Simulation summary

rev-vdW-DF2 run on Ta(NH)I₄(ads) → TaI₄(ads) + NH(ads) on ε-TaN(101̄1) (N termination) finished: transition-state Ta–N bond length for the bond being broken = 3.00 Å, absolute value of the transition-state imaginary frequency, frozen slab = 24 1/cm, transition-state net Bader charge of the adsorbate = -1.16 e, change in forward activation energy on including zero-point energy = -0.01 eV